α-SnO in P4/nmm, Fe on Sn's site
functional: hybrid DFT (HSE06)
nearest-neighbour distance d_NN of Fe (neighbour: O), charge 0: 2.00 Å
displacement of Fe from the lattice site in charge state 0: 0.60 Å

alpha-Al2O3 in R-3c, Fe on Al's site
functional: DFT (r2SCAN)
nearest-neighbour distance d_NN of Fe (neighbour: O), charge +2: 1.81 Å
displacement of Fe from the lattice site in charge state +2: 0.06 Å
nearest-neighbour distance d_NN of Fe (neighbour: O), charge -1: 1.94 Å
displacement of Fe from the lattice site in charge state -1: 0.12 Å
nearest-neighbour distance d_NN of Fe (neighbour: O), charge -2: 2.02 Å
displacement of Fe from the lattice site in charge state -2: 0.23 Å

tetragonal BaTiO3, interstitial iron
functional: DFT (r2SCAN)
remark: the perfect host is probably unstable at 0 K; this charge state isn't settled
nearest-neighbour distance d_NN of Fe (neighbour: O), charge +4: 1.80 Å
nearest-neighbour distance d_NN of Fe (neighbour: O), charge +3: 1.82 Å
nearest-neighbour distance d_NN of Fe (neighbour: O), charge +2: 1.89 Å
nearest-neighbour distance d_NN of Fe (neighbour: O), charge +1: 1.90 Å